DFT results

Compound & Space group & System & Functional & V/N [A^3/atom] \\
\hline
BaSrHfNbO6 & F-43m & - & GGA-PBEsol & 13.6 \\
WMo$_3$N$_4$ & P-6m2, hexagonal & - & GGA-PBE & 10.2 \\
HfMoN2 & P-6 & +2% uniaxial strain along [0001] & GGA-PBEsol & 11.5 \\
cobalt(II) telluride (CoTe) & P6$_3$/mmc, hexagonal & under biaxial strain of +0.75% in the (0001) plane & MACE-MPA-0 (machine-learned potential) & 17.9 \\